DFT results

* L10 NiCu (P4/mmm): DFT (PBEsol) DOS within ~0.2 eV of E<sub>F</sub> 1.453 states/eV per atom, average Fermi velocity 2.491 10⁵ m/s
* NbHfV<sub>2</sub>O<sub>8</sub> (C222): MACE-MPA-0 (machine-learned potential) (remark: doubtful: the cell and its end members may not have kept one structure) mixing energy relative to NbHf<sub>3</sub>O<sub>8</sub> and NbV<sub>3</sub>O<sub>8</sub> in the C222 structure -13.19 meV atom⁻¹
* 2H-WTe<sub>2</sub>, sheet, 3 monolayers: DFT (PBE) ionization energy 4.55 eV
* (010)-oriented HfWO<sub>4</sub> surface (Cmmm), 10.4 Å thick layer: DFT (PBEsol) workfunction 3.42 eV
* VC, (001) film, roughly 8 angstroms thick: DFT (PBE) DOS within ~0.2 eV of E<sub>F</sub> 0.600 states/eV per atom
* SrGa<sub>2</sub> (P6/mmm), substitutional lanthanum impurity at the strontium site (LaSr), 1 of 8 replaced: r2SCAN meta-GGA cell parameter a 4.304 Å, unit-cell edge length c 4.756 Å, ⟨d<sub>NN</sub>⟩ (dopant site, 12-fold coordination) 3.404 Å, relative change in volume per atom -1.065 %
* (100)-oriented Sr<sub>4</sub>As<sub>2</sub>O surface (I4/mmm), 7.3 Å thick layer: DFT (PBE) workfunction 2.93 eV
* (11-20)-oriented GaAl<sub>2</sub>PAs<sub>2</sub> surface (P3m1), 7.9 Å thick layer: PBE+D3(BJ) conduction band minimum below the vacuum level 4.20 eV
* Ir<sub>2</sub>PdNiSiGe<sub>3</sub> (Pm): DFT (PBEsol) crystallographic density D<sub>x</sub> 11.24 g/cm3, mean nearest-neighbour distance 2.411 Å, cell parameter a 5.454 Å, lattice constant b 3.537 Å, unit-cell edge length c 6.092 Å, lattice angle β of the conventional cell 90.36 deg
* (10-10)-oriented hexagonal diamond Si surface, 6.6 Å thick hydrogen-passivated film: DFT (PBEsol) z<sub>max</sub> − z<sub>min</sub> of the non-H nuclei in the slab 4.367 Å, closest contact distance among atoms other than hydrogen 2.343 Å
* (111)-oriented Tl<sub>2</sub>WCl<sub>6</sub> surface (Fm-3m), 17.4 Å thick layer: DFT (PBE) mean nearest-neighbour distance 2.600 Å, z<sub>max</sub> − z<sub>min</sub> of the slab's atomic positions 14.43 Å, min. internuclear distance 2.367 Å
* CrPSe<sub>4</sub> (C2/m), sheet, 2 monolayers: rev-vdW-DF2 largest on-site spin moment 2.808 Bohr magnetons
* In3Cu5O4 (P2), (100) surface, 9.0 Å film: DFT (PBE) workfunction 3.70 eV
* Zr2NbMoN4 (Pmm2), neutral H interstitial, 32-atom cell, from the pure elements: DFT-LDA E<sub>form</sub> 0.51 eV
* Cr23C6-type Ni<sub>23</sub>B<sub>6</sub>, substitutional platinum impurity at the nickel site (PtNi) (next to 4 Ni), 1 of 23 replaced: optB88-vdW (remark: doubtful: it includes the strain energy of another functional's geometry) substitutional energy -0.35 eV
* CsAsF<sub>6</sub> (R-3): HSE06@PBE calculated smallest valence-to-conduction band gap at the same k-point 8.272 eV